Calculated properties

Calculations on Rh(CH2CHCHCH2)Cp adsorbed on Rh(111) precovered with 7.6 CO per nm² (surface cell area 1.57 nm²) with r²SCAN+rVV10//rev-vdW-DF2 (remark: the same calculation in rev-vdW-DF2 missed its lab check on clean surfaces; the slab's lower magnetic state isn't used) yield a formation energy (against Rh(CH2CHCHCH2)Cp(g)) of -3.16 eV and a shift in adsorption energy vs. the clean surface (positive if weaker) of 0.13 eV.
Calculations on CH2OH adsorbed on Mo(110) precovered with 1.1 PhMe per nm² (surface cell area 1.75 nm²) with r²SCAN+rVV10//rev-vdW-DF2 (remark: the same calculation in rev-vdW-DF2 missed its lab check on clean surfaces) yield an energy of formation from CH4(g), H2O(g) and H2(g) of 0.71 eV.
With r²SCAN+rVV10//rev-vdW-DF2, we obtain for adsorbed PF on Co/Si-terminated CoSi2(110) (remark: the same calculation in rev-vdW-DF2 missed its lab check) an energy of formation from HF(g), PH3(g) and H2(g) of -1.11 eV.
Calculations on Al(dmap)(CH3) adsorbed on Al/Cu-terminated η2-CuAl(001) (axes b < c < a) (dmap: 1-dimethylamino-2-propoxide) with rev-vdW-DF2 (remark: this method missed its lab check) yield a ΔEf (vs. Al(s), CH4(g), H2O(g), NH3(g), H2(g)) of 2.10 eV.